First-principles data

MVS predicts that the (11-20) surface of La2CoSi in R3m (4.0 Å film) has a work function of 3.03 eV.